Computed values

crystal & symmetry & system & theory & remark & result & experiment \\
\hline
ordered Mg0.75Zn0.25Se0.5Te0.5 & Amm2 & - & PBEsol & - & G_Hill 14.95 GPa; VRH Young's modulus 40.29 GPa; Poisson's ratio from the Hill-averaged bulk and shear moduli 0.348; longitudinal sound velocity vl (polycrystalline) 3.987 km/s; polycrystalline shear wave velocity 1.926 km/s & - \\
KNaMgTe2 & I-4m2 & - & vdW-DF3-opt1 & - & formation energy per atom -0.96 eV per atom & - \\
TiW3 & Cmcm & - & r2SCAN & - & electron-phonon coupling parameter 0.523; average distance an electron travels between collisions at room temperature 7.226 nm & - \\
NbNi & P4/mmm & - & AM05+SOC & - & calculated band gap 0.00 eV & - \\
BaPb2O3 & Imma & - & SevenNet-l3i5 (machine-learned potential) & without LO-TO splitting & top zone-centre optical mode 471 cm⁻¹ & - \\
MgMnSi & P4/nmm & - & PBEsol+DMFT & not the ground state & maximum dynamically screened moment of a d shell in the paramagnetic state 1.982 Bohr magnetons; largest unscreened (instantaneous) d-shell local moment 2.623 Bohr magnetons & - \\
ordered Y2Hf0.5Zr0.5N3 & C2/m & - & HSEsol & - & DOS near EF (about ±0.4 eV) 0.157 states/eV per atom; highest phonon frequency at q = 0 for the cell used in the calculation 593.6 cm⁻¹; energy of mixing ΔE_mix (reference states: Y2HfN3 and Y2ZrN3, both in space group Immm) -0.536 meV atom⁻¹ & - \\
LaYBi2 & R-3m & under biaxial strain of +1% in the (10-10) plane & HSE12 & without LO-TO splitting & top zone-centre optical mode 161 cm⁻¹ & - \\
ordered Mg0.4Zn0.6S & R3m & - & r2SCAN & - & lowest optical-branch frequency at the BZ center (negative for an imaginary mode) 48.02 cm⁻¹; orientation-averaged phonon thermal conductivity at room temperature 15.13 W/mK; lattice thermal conductivity κ⊥ (normal to c) at room temperature 17.88 W/mK; lattice thermal conductivity in the c direction at room temperature 9.628 W/mK; isotropic average of the lattice thermal conductivity tensor at room temperature in the absence of isotopic disorder 15.82 W/mK & - \\
SrMg4Ge3 & P4/mmm & - & HSE06 & - & calculated band gap 0.00 eV & - \\
NiAs-type CrS & P63/mmc & lattice fixed to that of NbS & HSEsol & doubtful; without LO-TO splitting & top zone-centre optical mode 292 cm⁻¹ & - \\
TiO2 & Ibam & - & PBEsol & doubtful & density 2.266 g/cc; lattice constant a 5.681 Å; unit-cell edge length b 12.27 Å & TiO2 (α): density = 4.14 g/cm³ \\
LiZn2AlO4 & I-42m & - & r2SCAN & - & hole effective mass (harmonic mean over directions) 1.072 m0 & - \\
BaPdBiO6 & P312 & - & PBEsol & - & formation energy per atom -1.15 eV per atom & - \\
Na2LiSb & P63/mmc & - & LDA (VWN) & - & average electron effective mass 0.10 m0 & - \\
CaMgAu2Ga & F222 & - & optB88-vdW & - & V/N 21.6 Å3/atom & - \\